DFT results

compound	symmetry	case	theory	DOS near E_F (about ±0.2 eV) [states/eV per atom]	mean Fermi velocity ⟨v_F⟩ [10⁵ m/s]	electron spin polarization in an energy window around E_F [%]	maximum local spin moment [μB]
LaCo	P63/mmc	-1% biaxial strain in the (0001) plane	HLE17	0.878	2.263	-45.48	1.171